Calculated properties

At the PBE level, PtNi (R3̄m, No. 166) shows a volume of 14 Å³/atom.